DFT results

antifluorite magnesium silicide, +3% strain along [001], no Poisson relaxation by PBEsol → average nearest-neighbor distance 2.766 angstrom, shortest center-to-vertex distance in the Si coordination polyhedron 2.766 angstrom, d<sub>max</sub> from Si to its first coordination shell 2.766 angstrom